| formula | symmetry | system | theory | remark | result |
|---|---|---|---|---|---|
| tetragonal HgBeS2 | I-42d, No. 122 | Al_Be | r2SCAN with HSE06 band edges | - | E(+1/0) - E_VBM 2.48 eV; E_CBM - E(+1/0) 0.02 eV |
| c-silicon | - | nearest-neighbor Au_Si–Te_Si pair | hybrid DFT (HSE06) | at or just beyond a band edge in HSE06 | E(+2/+1) - E_VBM 0.00 eV; E_CBM - E(+2/+1) 1.14 eV |
| corundum (aluminum oxide) | - | nearest-neighbor v_O–H_i pair | PBE0 | - | E(-1/-3) - E_VBM 8.19 eV |
| HfO2 | Pca21 | Hf vacancy | PBE0 | v_Hf(0) can rearrange into a lower defect; the host may rearrange around v_Hf(0); the host may rearrange around v_Hf(-1); v_Hf can rearrange into a lower defect | E(0/-1) - E_VBM 1.98 eV |